Simulation summary

1. ordered In0.25Al0.75P0.25As0.75 (P3m1, no. 156): HSE06 calculated electronic band gap 1.76 eV
2. TiSiC2 (R3m, no. 160): sX-LDA calculated electronic band gap 1.40 eV
3. La2PtGa (P21/m, no. 11), (100) surface, 17.1 Å thick layer: HSE06 calculated electronic band gap 0.00 eV
4. Tl2ZrF6 (P-3m1, no. 164), (10-10) surface, 21.0 Å thick layer: AM05 calculated electronic band gap 5.21 eV